Calculated properties

rhombohedral LaAlO3 in R-3c, (01-18) surface by r²SCAN => surface energy 1.59 J/m^2